{"compound": "Al2Sn2SeS3", "space_group": "Fmm2", "method": "r2SCAN", "density of states within about 0.4 eV of the Fermi level [states/eV per atom]": 0.272, "highest zone-centre vibration of the computed cell [cm⁻¹]": 477.1, "energy of mixing from AlSnS2 and AlSnSe2 in the I4/mcm structure [meV/atom]": -0.791}
{"compound": "Cu3SrBa2O6", "space_group": "C2/m", "system": "+2.4% (100) biaxial strain", "method": "r2SCAN+SOC", "remark": "doubtful: the average over energy may be far from the value at the Fermi level itself, and can even change the other way", "density of states within about 0.4 eV of the Fermi level [states/eV per atom]": 0.220}
{"compound": "Sn3Cd3Se5Te", "space_group": "P3m1", "system": "using the Cd3Zn3Se5Te cell parameters", "method": "optB88-vdW", "density of states within about 0.4 eV of the Fermi level [states/eV per atom]": 0.305}
{"compound": "NiPtRuW", "space_group": "Pmmm", "method": "WC", "density of states within about 0.4 eV of the Fermi level [states/eV per atom]": 0.857}
{"compound": "Al2Ag3Sr", "space_group": "P6/mmm", "method": "LDA", "remark": "doubtful", "density of states within about 0.4 eV of the Fermi level [states/eV per atom]": 0.441}
{"compound": "iron pernitride", "space_group": "Pnnm", "method": "r2SCAN", "remark": "doubtful: it relaxed to a cell whose proportions differ from the given one's by over 8%", "density of states within about 0.4 eV of the Fermi level [states/eV per atom]": 0.274, "spin polarisation near the Fermi level [%]": -34.91, "largest spin moment on one atom [μB]": 1.740}
{"compound": "WSi", "space_group": "Amm2", "method": "AM05", "density of states within about 0.4 eV of the Fermi level [states/eV per atom]": 0.353}
{"compound": "In3PdCu2Y3", "space_group": "P-62m", "method": "TM", "density of states within about 0.4 eV of the Fermi level [states/eV per atom]": 0.591}
{"compound": "MoNb4Hf", "space_group": "Amm2", "method": "r2SCAN+D3(BJ)-ATM", "density of states within about 0.4 eV of the Fermi level [states/eV per atom]": 1.117, "energy of mixing from Hf5Mo and Nb5Mo in the Cmmm structure [meV/atom]": 38.70}
{"compound": "Al3ZnFeMn", "space_group": "I4/mmm", "system": "using the MnFeAgAl3 cell parameters", "method": "HSE06", "density of states within about 0.4 eV of the Fermi level [states/eV per atom]": 0.317, "spin polarisation near the Fermi level [%]": -4.57, "largest spin moment on one atom [μB]": 3.735}
{"compound": "PtSeTe", "space_group": "P21/m", "method": "r2SCAN-L", "density of states within about 0.4 eV of the Fermi level [states/eV per atom]": 0.349}
{"compound": "Al2NbTi", "space_group": "Pmn21", "method": "AM05", "density of states within about 0.4 eV of the Fermi level [states/eV per atom]": 0.678}
{"compound": "Cr", "space_group": "Pm-3n", "method": "r2SCAN+rVV10", "density of states within about 0.4 eV of the Fermi level [states/eV per atom]": 0.715}
{"compound": "Al2Ni5Co", "space_group": "I4/mmm", "method": "r2SCAN+rVV10", "density of states within about 0.4 eV of the Fermi level [states/eV per atom]": 0.670, "spin polarisation near the Fermi level [%]": -59.38, "largest spin moment on one atom [μB]": 1.679, "energy of mixing from Ni3Al and Co3Al in the Pm-3m structure [meV/atom]": 18.56}
{"compound": "Al4Pt4RhIr", "space_group": "C2/m", "method": "HSE06", "density of states within about 0.4 eV of the Fermi level [states/eV per atom]": 0.187, "highest zone-centre vibration of the computed cell [cm⁻¹]": 407.5, "energy of mixing from RhPt2Al2 and IrPt2Al2 in the P-3m1 structure [meV/atom]": 0.253}
{"compound": "ZrW2N3", "space_group": "R32", "system": "on the lattice of TiW2N3", "method": "PBEsol", "density of states within about 0.4 eV of the Fermi level [states/eV per atom]": 0.310}
{"compound": "ZnHg5Te6", "space_group": "I222", "method": "HSE06", "density of states within about 0.4 eV of the Fermi level [states/eV per atom]": 0.040}
{"compound": "Au5Ca", "space_group": "F-43m", "method": "r2SCAN", "density of states within about 0.4 eV of the Fermi level [states/eV per atom]": 0.331}
{"compound": "PdNi3Si8", "space_group": "Pm-3m", "method": "OFR2", "density of states within about 0.4 eV of the Fermi level [states/eV per atom]": 0.279, "energy of mixing from NiSi2 and PdSi2 in the Fm-3m structure [meV/atom]": 15.36}
{"compound": "Pt5Cr", "space_group": "P4/mmm", "method": "r2SCAN+rVV10", "density of states within about 0.4 eV of the Fermi level [states/eV per atom]": 1.124, "spin polarisation near the Fermi level [%]": 29.63, "largest spin moment on one atom [μB]": 2.943}
{"compound": "InWO4", "space_group": "P21/c", "system": "uniaxial [100] strain of -3.6%", "method": "r2SCAN-L", "density of states within about 0.4 eV of the Fermi level [states/eV per atom]": 0.412}
{"compound": "Ag5Au", "space_group": "Pmmm", "method": "r2SCAN+rVV10", "density of states within about 0.4 eV of the Fermi level [states/eV per atom]": 0.244}
{"compound": "Ba6SrCa2Zn3", "space_group": "Cmm2", "method": "mBEEF", "density of states within about 0.4 eV of the Fermi level [states/eV per atom]": 1.139}
{"compound": "In8AuNi3", "space_group": "Pm-3m", "method": "LDA", "density of states within about 0.4 eV of the Fermi level [states/eV per atom]": 0.413}